crystal, case, functional, remark, ¹⁷O quadrupolar coupling constant C_Q [MHz], quadrupolar asymmetry
amorphous InGaZnO4 of low density (5.53 g/cm³), "O atom (bonded to 4 In at 2.11 to 2.56 Å), defect-free, quenched sample 5", r2SCAN meta-GGA, such values missed their lab check; a learned potential made the glass, 2.18, 0.28